DFT results

Sr₃MgGa₃ in Cmcm | DFT (r2SCAN) | μ_Mg: -0.04 μ_B